Computed values

ωB97M-V/SMD//B3LYP-D4 with no outer waters predicts that the triply charged cation [Cr(NH3)6]³⁺ in water (octahedral, quartet) has a Wiberg bond index (WBI) for Cr–N(ammonia) of 0.37.